With r2SCAN meta-GGA, we obtain for LaHCl [P4/nmm] a mass density of 5.00 g/cc, a decomposition energy (negative if stable) of 120 meV per atom, an atomisation energy per atom of 4.06 eV atom⁻¹ and a Fermi-level density of states of 0.42 per eV per atom. With r2SCAN meta-GGA, we obtain for the cesium lithium titanium oxide Cs2Li2TiO4 [No. 72] a mass density of 4.38 g/cc, a decomposition energy (negative if stable) of 51 meV per atom and an atomisation energy per atom of 4.66 eV atom⁻¹. Calculations on the cesium lead sulfide Cs2Pb2S3 [No. 199] with r2SCAN meta-GGA yield a mass density of 4.31 g/cc, a decomposition energy (negative if stable) of 16 meV per atom and an atomisation energy per atom of 3.21 eV atom⁻¹. With GGA-PBEsol, we obtain for the Ir-In-Sn compound IrInSn [No. 129] a mass density of 11.15 g/cc and a Fermi-level density of states of 0.52 per eV per atom. Calculations on the sodium tungsten molybdenum oxide Na16W5Mo3O32 [No. 215] with BEEF-vdW yield a mass density of 4.37 g/cc. With r2SCAN meta-GGA, we obtain for the palladium bismuth telluride Pd2BiTe [No. 187] a mass density of 10.28 g/cc, a decomposition energy (negative if stable) of -1 meV per atom, an atomisation energy per atom of 3.54 eV atom⁻¹ and a Fermi-level density of states of 0.47 per eV per atom. Calculations on the Rb-Pt compound Rb2Pt [No. 225] with rev-vdW-DF2 yield a mass density of 5.07 g/cc. With r2SCAN+D4, we obtain for thorium nitride iodide [No. 129] a mass density of 7.80 g/cc and a decomposition energy (negative if stable) of -368 meV per atom. Calculations on AcPdGaSi2 [I4mm] with r2SCAN meta-GGA yield a mass density of 7.63 g/cc, an atomisation energy per atom of 4.65 eV atom⁻¹ and a Fermi-level density of states of 0.356 per eV per atom. With r2SCAN meta-GGA, we obtain for the lanthanum iridium boride LaIr4B4 [No. 86] a mass density of 13.39 g/cc, a decomposition energy (negative if stable) of 10 meV per atom, an atomisation energy per atom of 6.99 eV atom⁻¹ and a Fermi-level density of states of 0.25 per eV per atom. Calculations on the calcium magnesium palladium silicide CaMg2PdSi [No. 139] with r2SCAN meta-GGA yield a mass density of 3.65 g/cc, a decomposition energy (negative if stable) of 70 meV per atom, an atomisation energy per atom of 3.38 eV atom⁻¹ and a Fermi-level density of states of 0.35 per eV per atom. Calculations on SrCaH3(BH4) [No. 14] with r2SCAN meta-GGA yield a mass density of 2.21 g/cc, a decomposition energy (negative if stable) of 10 meV per atom and an atomisation energy per atom of 3.17 eV atom⁻¹.